PET-MAD-S 1.6 (machine-learned potential) run on Sn2SiC2 (R3m) (remark: without LO-TO splitting) finished: highest zone-center phonon frequency = 1158 cm⁻¹
r²SCAN run on Ru5Si3 (P63/mcm) (remark: doubtful: it includes the strain energy of another functional's geometry) finished: formation energy = -0.41 eV per atom
PBE run on WHfS5 (I4mm, tetragonal) finished: volume = 35.0 Å³ per atom
LDA run on Zn5CdMg2O8 (Cm, monoclinic) finished: volume = 11.9 Å³ per atom
PBEsol run on Ni2PtTaSi4 (Pm, monoclinic) finished: mean distance from the Ta site to its 13 nearest neighbours = 2.894 Å
PBEsol run on Heusler Pd2MnSb (Fm-3m, cubic), under uniaxial strain of +1.6% in the [001] direction finished: net magnetic moment = 1.06 μB per atom [measured: unstrained Pd2MnSb (L2_1 Heusler, Fm-3m): saturation moment per atom = 1.1 μB]
PBEsol run on Hf2LaNaO6 (I-42m, tetragonal), under uniaxial strain of +1% in the [001] direction finished: computed smallest direct gap = 4.094 eV
PBE run on AlInO3 (P63/mmc, hexagonal) finished: density = 5.616 g/cm³, mean distance to the nearest neighbour = 1.956 Å, lattice constant a = 3.284 Å, lattice constant c = 12.02 Å, mean distance from the In site to its 6 nearest neighbours = 2.195 Å
rigid-ion Morse (force field) run on Ba3ZrTi2O9 (P4mm), +3% uniaxial strain along [100], other dimensions held (remark: doubtful) finished: energy relative to the unstrained cell = 9.647 meV/atom, uniaxial stress, positive in tension = 7.195 GPa
PBEsol run on ZrCo2Si2 (I4/mmm, tetragonal), [100], [001] shear strain component = +0.75% finished: mean distance to the nearest neighbour = 2.346 Å, shortest distance from Si to its first shell of neighbours = 2.217 Å, longest distance from Si to its first shell of neighbours = 2.343 Å
PBE run on Ta2Si3C5 (P3m1, trigonal) finished: density of states within about 0.2 eV of the Fermi level = 0.216 states/eV per atom
PET-OMat-S+D3(BJ) (machine-learned potential) run on ZrHf2S6 (C2/m, monoclinic), -3% equibiaxial strain in (001) finished: volume = 20.7 Å³ per atom